First-principles data

Crystal & Space group & System & Functional & Remark & Result \\
\hline
TiO2-terminated tetragonal SrTiO3(001), initially bare, with 7.4 O per nm² each replaced by 2 Cl & - & cell area 1.21 nm² & r2SCAN+rVV10 & a rebuilt layer, which a real surface needn't reach & mean net Bader charge of added Cl with 1 Sr and 1 Ti neighbors -0.65 e; mean Cl-Sr bond length for added Cl bonded to 1 Sr and 1 Ti 3.004 Å; average Cl–Ti bond distance of added Cl atoms bonded to 1 Sr and 1 Ti 2.316 Å \\
alpha-aluminum(III) oxide & - & La–vacancy defect pair (La(Al)–V(O)), charge +1, spin 1/2, about C1 symmetry, nucleus: Al with 5 O at 1.81 to 1.96 Å, with the most spin & DFT-HSE06 & - & ²⁷Al quadrupolar coupling constant 2.81 MHz; η_EFG 0.80; atomic spin population (Voronoi partitioning) 0.259 electrons; l = 0 projected spin population in the atom's PAW sphere 0.026 electrons; site-projected net spin of p character (PAW sphere) 0.041 electrons; atomic d spin population ρ_d (PAW sphere) 0.015 electrons \\
Fe dissolved interstitially in amorphous silicon nitride SiN:H with 20% H & - & defect charge 0, energetically preferred site of each cell, arithmetic mean over cells & HSE06 on r2SCAN geometries & not checked against measurements; the glass is a bond-switching model; the glass settled further in some cells; the guest binds to a flaw of the glass in some cells & solution energy relative to a free iron atom -2.52 eV \\
aqueous Si–O cleavage of Si(OH)3-OH by the H3PO4/H3O⁺ pair & - & associative reaction path, 1 M etchant as a preformed complex, 3 added explicit waters & ωB97M-V/SMD//B3LYP-D4 & this method missed its lab check & electronic energy of TS1 (Si–O bond formation) relative to the isolated reactants -0.6 kJ/mol; electronic energy of the intermediate (IM, adduct) relative to the separated-reactant asymptote -21.4 kJ/mol; electronic energy of the second saddle point (Si-O breaking) relative to the separated-reactant asymptote -24.3 kJ/mol \\
dissociation of adsorbed SiH3CH3 into adsorbed SiH2CH3 and H on CO-precovered Ni/Si-terminated NiSi(111) (8.6 CO/nm²) & - & A = 1.16 nm² & rev-vdW-DF2 & this method missed its lab check on clean surfaces' barriers; the surface itself rearranges & forward activation barrier from the adsorbed reactant 0.97 eV; E_TS − E(gas-phase reactant) 0.62 eV; change in transition-state energy from the clean surface, with both energies relative to the gas 0.82 eV \\
α-cristobalite SiO2(101) with 4.9 single silanols per nm² & - & band of the O-H stretch of OH bonded to Hf and Ta (one mode per cell) at the reacting site after the step Ta-O-H* + HfCl4 → Ta-O-HfCl3* + HCl (earlier: TaCl5 binds at O-H and loses Cl as HCl, then H2O replaces the grafted group's Cl with OH, releasing HCl (four times)), 1.6 nm² cell & r2SCAN+rVV10 & not checked against measurements; the product may have lower forms & absolute IR intensity A per cell (E-field perpendicular to the surface) 11 km/mol \\
β-Si3N4(0001) with 6.0 Si-H and 6.0 NH per nm² & - & one impact of a neutral 25 eV Ar atom, incident along the normal, on a line that passes 0.10 Å from H 0.6 Å above the top and 0.53 Å from N 0.2 Å below the top, slab at 0 K, depths below the host's highest atom, negative above it & r2SCAN molecular dynamics & one trajectory, not a mean & net potential-energy increase ΔE_p after 1.2 fs -0.03 eV; net potential-energy increase ΔE_p after 7.1 fs 0.04 eV; net potential-energy increase ΔE_p after 13 fs 0.97 eV; net potential-energy increase ΔE_p after 19.8 fs 5.38 eV; net potential-energy increase ΔE_p after 26.2 fs 10.50 eV; net potential-energy increase ΔE_p after 28.6 fs 11.09 eV \\
Ta2AlC & P63/mmc & Cd on the Al site (Cd(Al)) & DFT-r2SCAN & - & Cd magnetic moment 0 Bohr magnetons; V_rel 4.8 Å3; closest Cd-Ta contact 2.89 Å; closest Cd-Al contact 3.07 Å \\